Crystal & Symmetry & Method & Remark & Result \\
\hline
monoclinic Rb$_{2}$PdCd$_{2}$Cl$_{8}$ & C2/m & DFT-PBEsol & - & E$_{form}$ -1.28 eV/atom \\
tetragonal ZrNbGa$_{2}$Sb$_{2}$ & P4mm & r2SCAN+SOC & - & density of states within about 0.2 eV of the Fermi energy 0.572 states/eV per atom \\
monoclinic Pt$_{5}$Ge & C2/m & DFT-r2SCAN & without LO-TO splitting & highest optical phonon frequency at Γ 246 cm^-1 \\
hexagonal TaVB$_{4}$ & P6/mmm & DFT-PBEsol & - & phonon-limited basal-plane resistivity at 300 K 9.452 μΩ·cm; ρ$_{c}$ (phonon-limited, 300 K) 11.83 μΩ·cm; total EPC strength λ 0.471; electronic mean free path at T = 300 K 7.735 nm \\